Sr2ScAg3Sb4 (P-4m2) | r2SCAN+rVV10 | plasma frequency: 4.25 eV | root-mean-square Fermi velocity: 6.56 ×10⁵ m/s | figure of merit ρ0λ: 23.6 ×10⁻¹⁶ Ω m² | minimum plasma frequency: 0.74 eV | ωp,max: 5.17 eV | best-axis ρλ: 16.2 ×10⁻¹⁶ Ω m²
rhombohedral La3Ir7Ge2 (R-3m) | DFT-r2SCAN | per-atom electron population of the occupied Ge(4s) states: 1.3 | DOS-weighted average of E − EF over occupied Ge 4s states: -9.94 eV | per-atom electron population of the occupied Ge(4p) states: 2.7 | DOS-weighted average of E − EF over occupied Ge 4p states: -4.75 eV
tetragonal SrCa2Pt2 (P4/mbm) | DFT-r2SCAN | minimum Pt–Pt interatomic distance: 2.77 Å | dNN(Ca–Pt): 3.06 Å | dNN(Sr–Pt): 3.11 Å
orthorhombic TlBa3Br7 (Cmcm) | r2SCAN+rVV10 | theoretical direct band gap with SOC: 3.77 eV
orthorhombic Ba5As2O2 (Ima2) | r2SCAN+rVV10 | bulk elastic modulus: 43 GPa
trigonal Cs3TlCa2Br9 (P-3m1) | r2SCAN+rVV10 | me*: 3.70 mₑ
tetragonal La2PdAu3In4 (P-4m2) | DFT-r2SCAN | plasma frequency: 4.40 eV | root-mean-square Fermi velocity: 5.58 ×10⁵ m/s | figure of merit ρ0λ: 14.9 ×10⁻¹⁶ Ω m² | minimum plasma frequency: 3.82 eV | ωp,max: 4.67 eV | best-axis ρλ: 12.8 ×10⁻¹⁶ Ω m²
monoclinic C4H3NO3 (P21/c) | r2SCAN+rVV10 | effective electron mass at 2° to the a* axis: 1.9 mₑ | electron effective mass me* along the b direction: 4.7 mₑ | electron mass 2° off the c-axis: 6.9 mₑ
orthorhombic La2InSi2 (Pbam) | DFT-r2SCAN | electric field gradient (EFG) Vzz at indium nuclei: -9.69 ×10²¹ V/m² | EFG asymmetry parameter η at the In site: 0.65 | magnitude of the In quadrupole coupling constant: 181 MHz | highest NQR transition frequency for In: 29.1 MHz
hexagonal ZrPdGa (P-6m2) | DFT-r2SCAN | magnetic moment: 0.00 Bohr magnetons per atom
trigonal WMo3Te2Se2S4 (P3m1) | r2SCAN+rVV10 | electric field gradient (EFG) Vzz at tungsten nuclei: -19.7 ×10²¹ V/m² | EFG asymmetry parameter η at the W site: 0.00
HgFeBrF4 (C2/m) | DFT-HSE06 | theoretical energy gap: 3.06 eV
TiVF6 (R-3) | r2SCAN+U | pressure coefficient of the band gap dE_g/dP: -39.4 meV/GPa | theoretical dE_g/d ln V: 0.43 eV | theoretical hydrostatic deformation potential of the lowest direct gap (dE/d ln V): 0.95 eV | fractional change in magnetic moment per fractional change in volume: -0.01 | bulk modulus of elasticity: 10.9 GPa
monoclinic Mg3MnTa2N6 (C2/m) | DFT-r2SCAN | magnitude of the Ta quadrupole coupling constant: 353 MHz | highest NQR transition frequency for Ta: 73.0 MHz
monoclinic Tl3Cu2CrF9 (C2/m) | r2SCAN+U | magnetic moment at the Cu site: 0.42 Bohr magnetons | magnetic moment at the Cr site: 2.41 Bohr magnetons
tetragonal La2Ni4PdSb3 (P-4m2) | DFT-r2SCAN | absorptive part of the interband relative permittivity at 0.5 eV: 56 | absorptive part of the interband relative permittivity at 0.75 eV: 26 | absorptive part of the interband relative permittivity at 1 eV: 24 | absorptive part of the interband relative permittivity at 1.25 eV: 25 | absorptive part of the interband relative permittivity at 1.5 eV: 22 | absorptive part of the interband relative permittivity at 2 eV: 14